{"formula": "HfTaNbSe6", "sg": "P3m1", "xc": "r²SCAN+rVV10", "remark": "doubtful: it includes the strain energy of another functional's geometry", "formation energy [eV per atom]": -1.11}